First-principles data

Ca2AuCu3 in Cm, monoclinic, constrained to the Ca2AuZn3 lattice by HSE06 => calculated energy gap 0.00 eV
Pb2Ge2STe3 in R3m, rhombohedral by RS-DDH => calculated energy gap 0.93 eV
SrMg2Bi2 in I4/mmm, tetragonal by r2SCAN => calculated energy gap 0.46 eV
YFI2 in P63/mmc, +3% biaxial strain in the (11-20) plane by HSE06+D3 => calculated energy gap 3.59 eV
Zr6PdSi2 in P-62m by r2SCAN => calculated energy gap 0.00 eV
Ti4AlGe in I422, tetragonal by HSE06 => calculated energy gap 0.00 eV
CsK2I3 in P-3m1 by DD-r²SCANH+SOC => calculated energy gap 6.21 eV
Mo4MgGeC2 in P-6m2, hexagonal by optPBE-vdW => calculated energy gap 0.00 eV